[PBE0-D3(BJ)/SMD//B3LYP-D4] aqueous-phase H3O⁺-promoted hydrolysis of the Si–O linkage in SiF3-OH, plus 3 explicit H2O, etchant conc. 1 M, proceeding associatively (remark: this method missed its lab check; the change with temperature is unreliable; probably too high, as the hydronium must stay beside the bond): log10 of the Eyring rate per bond in s⁻¹ (80 °C, 1 mol/L of etchant) = 1.2, log10 of the Eyring rate per bond in s⁻¹ (160 °C, 1 mol/L of etchant) = 1.2
[DD-PBE0] self-trapped holes (a peroxide at charge +2) in amorphous In-Ga-Zn oxide (In:Ga:Zn = 3:2:1), on atoms within a few Å of an O site at the top of the valence band, originally bonded to Zn at 1.89 Å, Zn at 1.95 Å, In at 2.00 Å (remark: a learned potential made the glass; not checked against measurements, and a related check on crystals missed; a single hole may be bound too weakly; one site in one model; a lower form of another sort isn't counted): effective correlation energy U = -0.95 eV
[rev-vdW-DF2] Sb in place of one Mo atom 2.4 Å below the Si-terminated Mo3Si(110) surface (remark: this method missed its lab check on pure metals; metastable, as a structure with a displaced host atom lies over 1 eV lower): substitution energy (Sb taken from gaseous SbH3 minus 3/2 H2, Mo returned to solid Mo) = 1.68 eV, segregation energy (from the like site 4.1 Å deep, negative if this site is favored) = 0.11 eV
[rev-vdW-DF2] CH3C(C)C(a) → CH2C(C)C(a) + H(a) on the Ni(111) facet (remark: this method missed its lab check): activation barrier from the adsorbed reactant = 1.32 eV